r²SCAN predicts that platinum diffusion along the Σ11 (113)[1-10] symmetric tilt grain boundary in face-centered cubic iridium (remark: this method missed its lab check) has a segregation energy relative to the most stable site in bulk Ir (negative = favourable) of -0.18 eV.